Computed values

compound, space group, case, functional, remark, result
"rearranged form of fluorinated β-Ga2O3(010), with terminal F and bridging F", -, "recoil ejection of O from the surface, single trajectory, O bonded to 3 Ga atoms of the slab and 1.75 Å lower than the highest atom, given 9.664 eV of kinetic energy along the outward normal, 1.37 nm² supercell, T = 0 K", r2SCAN molecular dynamics, -, rise in potential energy 5.08 fs into the simulation 1.03 eV; rise in potential energy 10.68 fs into the simulation 3.32 eV; rise in potential energy 16.34 fs into the simulation 5.56 eV; rise in potential energy 25.75 fs into the simulation 7.09 eV; rise in potential energy 38.05 fs into the simulation 7.75 eV; rise in potential energy 53.85 fs into the simulation 8.14 eV
Si₂=N• dangling bond with added F near the polar-face Si3N4/Al0.25Ga0.75N interface, -, "3.3 Å inside a-Si3N4, from interface 1, the metal face (0001) of Al0.25Ga0.75N against Si3N4", r2SCAN, one site in one model; shallow levels aren't counted; a lower structure may be missing; the passivant doesn't stay bonded at the defect; the defect moves or rebonds away from this site; a nearby site is lower; a lower state of another sort isn't counted, stable charge state at the VBM of Al0.25Ga0.75N 0.00 e; equilibrium charge state with E_F at the conduction band edge of Al0.25Ga0.75N -2 e
aqueous species Pt(C2O4)(OH)(H2O)⁻, -, "square planar, singlet, ligand bound by 2 carboxyl O; ligand, in any protonation state: oxalate", ωB97M-V/SMD//B3LYP-D4 with no outer waters, -, IAO partial charge of Pt 0.87 e; q_IAO(ox) -1.45 e; partial charge on the hydroxide ligand from intrinsic atomic orbital analysis -0.61 e; intrinsic atomic orbital (IAO) charge of the aqua ligand 0.20 e; IAO charge on the most positive H 0.449 e
ScN, Fm-3m, "in tension along [111], other stresses relaxed", RPBE, past the first instability in r2SCAN, true stress at 10% tensile strain 35.8 GPa; true stress at 12.5% tensile strain 43.5 GPa; true stress at 15% tensile strain 50.5 GPa; true stress at 17.5% tensile strain 56.7 GPa; true stress at 20% tensile strain 62.2 GPa; true stress at 22.5% tensile strain 66.9 GPa